Q: What does DFT-r2SCAN give for LaPr₃Co₈Sb₈ [No. 123]?
A: The K0 is 100 GPa.

Q: What does DFT-r2SCAN give for ZrAl₈C₇(101̄4) surface [No. 166]?
A: The r2SCAN molecular adsorption energy of H₂ is -0.10 eV.

Q: What does DFT-r2SCAN give for zinc-blende magnesium selenide [No. 216]?
A: The enthalpy of formation is -1.47 eV/atom.
In experiments on MgSe (NaCl type (B1), Fm-3m), the formation enthalpy is -272 kJ/mol (298 K).

Q: What does DFT-r2SCAN give for alpha-dibismuth trimolybdenum dodecaoxide?
A: The K0 is 53 GPa.

Q: What does DFT-r2SCAN give for Cd₂SnGeP₄ [No. 82]?
A: The density ρ is 4.68 g/cm^3, the formation energy with respect to competing phases is 4 meV per atom and the atomization energy per atom is 3.02 eV/atom.

Task: estimate the DFT-r2SCAN result for Cs₂SiB₄O₉ [No. 5].
Answer: volume per atom 14.2 Å^3/atom

Q: What does an independent-particle absorption spectrum (r²SCAN, shifted to HSE06's gap) give for Ba₃Sc₄O₉ [No. 148] (gap: HSE06, wavelength: 589, thickness: 500)?
A: The calculated absorption onset relative to the band gap is 0.31 eV, the refractive index n (λ = 589 nm) is 2.04 and the birefringence at 589 nm is 0.062.

Task: estimate the DFT-r2SCAN result for the (111) surface of YIrSi [P213].
Answer: specific surface energy 1.83 J/m²

Task: estimate the DFT-r2SCAN result for ScNbNi₆ [No. 194].
Answer: K0 197 GPa

Task: estimate the DFT-r2SCAN result for Ru₄Ir₃(123̄0) surface [No. 176].
Answer: specific surface energy 3.06 J/m²

Q: What does DFT-HSE06 give for TiP₂S₆ [No. 43]?
A: The calculated min. direct gap is 2.36 eV.

Q: What does DFT-r2SCAN give for Sc₁₆O₁₅(101̄4) surface [No. 166] (remark: on the ScO side of (10−14), nearest to Sc)?
A: The H₂ dissociation barrier starting from the gas-phase molecule at the r2SCAN level is 0.069 eV.

Task: estimate the r²SCAN, against HSE06's band edges result for a Rh-on-Si substitution (Rh_Si) in MgBeSi₂P₄ [No. 82].
Answer: donor transition level below the conduction band minimum 1.13 eV, acceptor level above the VBM 1.43 eV, deepest defect level measured from the nearest band edge 0.85 eV, defect emission peak energy 0.95 eV and defect capture barrier Eb (classical) 1.25 eV

Q: What does evGW0 give for wurtzite BeO [P63mc]?
A: The calculated energy gap is 11.51 eV.
In experiments on BeO (P63mc), the band gap is 10.5 eV (wurtzite, approximate value).

Task: estimate the DFT-r2SCAN result for Ti₅Sn₃(0001) surface [No. 193].
Answer: work function Φ 3.56 eV

Q: What does r²SCAN+rVV10 give for the (0001) surface of Ba4O3 [R-3m]?
A: The work function Φ is 3.52 eV.